First-principles data

With rev-vdW-DF2, we obtain for O2 on (0001)-oriented ruthenium with a preadsorbed MeCp density of 1.9 × 10¹⁴ cm⁻² (1.59 nm² cell) (remark: an adsorbed state may be short-lived) a smallest bond length between O of the adsorbate and Ru of the surface of 1.97 Å and a r(O–O) within the adsorbate of 1.46 Å.